DFT results

[DFT-HSE06] Ba2C2I (C2/c): average DOS within approximately ±0.2 eV of the Fermi level = 0.403 states/eV per atom
[DFT-PBEsol] CoNi12Cu3 (P4/mmm): computed band gap Eg = 0.00 eV
[AM05] CaIn2Sb (P4/mmm), on the lattice of CaIn2Bi (remark: doubtful): Fermi-surface average of vF = 7.189 10⁵ m/s
[MS0] MgSc2ZrO6 (R3): computed band gap Eg = 4.98 eV
[DFT-r2SCAN] CaRh5 (P6/mmm): volume = 16.8 Å³ per atom
[WC] VWFe (P4/nmm): average DOS within approximately ±0.2 eV of the Fermi level = 0.576 states/eV per atom, electron spin polarization in an energy window around EF = 4.46 %, highest spin moment of any atom = 1.976 Bohr magnetons
[DFT-PBEsol] PbBiAsSe5 (P-1): bulk elastic modulus = 29 GPa
[SevenNet-0 (machine-learned potential)] Y2CoPt3Si4 (P-4m2) (remark: without LO-TO splitting): ω_max(Γ) = 376 cm⁻¹
[GW (G0W0@HSE06)] LiAgCrO4 (I-4), +2.4% uniaxial strain along [001]: computed smallest direct gap = 4.775 eV, median optical transition energy E_med = 8.443 eV
[rev-vdW-DF2] AsS (Cmc2_1): density = 4.274 g/cm³, avg. NN distance rNN = 2.384 Å, unit cell dimension a = 11.53 Å, b = 4.677 Å, cell length c = 9.250 Å, shortest distance between arsenic and a neighbouring atom = 2.382 Å [measured: AsS (realgar, P21/c): density = 3.59 g/cm³ (298 K, X-ray cell volume)]
[DFT-PBEsol] Y2ScGaN4 (Cmmm), on the lattice of Y2ScInN4: bulk elastic modulus = 144 GPa
[v2-sregTM] MnPd5As (P4/mmm), -3% biaxial strain in the (001) plane (remark: not the ground state): net magnetic moment μ = 0.00 Bohr magnetons per atom
[DFT-HSE06] CsNa2TaSe3O (Cm), at 1 GPa: computed band gap Eg = 3.50 eV
[DFT-PBEsol] PdGaF6 (P-1): ΔHf = -1.87 eV per atom
[HLE17] AuBr3 (P21/c): conduction-band effective mass = 1.24 m_e
[DFT-HSE06] α-B (R-3m), +2.4% biaxial strain in the (11-20) plane, other dimensions held: avg. NN distance rNN = 1.738 Å, d_min(B–first shell) = 1.700 Å, longest B bond length in the first coordination shell = 2.065 Å
[DFT-r2SCAN] MoCr4Zn (F-43m): density = 8.136 g/cm³, avg. NN distance rNN = 2.491 Å, unit cell dimension a = 6.705 Å, mean Zn-site bond distance (CN = 16) = 2.809 Å
[rev-vdW-DF2] NbWMoSe6 (P3m1): ΔHf = -0.67 eV per atom
[PBEsol+DMFT] LuCoGaO4 (Cm), at 12 GPa: largest long-lived d-shell local moment in the paramagnetic state = 2.846 Bohr magnetons, largest instantaneous d-shell magnetic moment = 2.874 Bohr magnetons
[DFT-PBEsol] Al7P4Sb3 (R3m), on the lattice of Ga7P4Sb3 (remark: doubtful: the gap is so narrow that the bands may be crossed or inverted): computed band gap Eg = 0.03 eV
[DFT-PBEsol] TiIr2 (Cmmm): average DOS within approximately ±0.2 eV of the Fermi level = 0.592 states/eV per atom, isotropic shear modulus μ (Hill approximation) = 147.9 GPa, Hill-averaged Young's modulus = 379.8 GPa, ν (Hill average) = 0.284, longitudinal wave speed cL in a polycrystal = 5.413 km/s, polycrystalline transverse sound velocity = 2.973 km/s
[DFT-PBEsol] In2Si2O7 (C2/m), +2% uniaxial strain along [001], other dimensions held: static dielectric constant = 9.4
[DFT-r2SCAN] Ti4Ga3Al (Pmm2): average DOS within approximately ±0.2 eV of the Fermi level = 0.701 states/eV per atom
[HSE06+D3] AlAsSiS (P3m1), -1% biaxial strain in the (0001) plane: unit cell dimension a = 3.592 Å, cell length c = 8.073 Å, density = 2.984 g/cm³, avg. NN distance rNN = 2.327 Å, d_min(Al–first shell) = 2.302 Å, longest Al bond length in the first coordination shell = 2.428 Å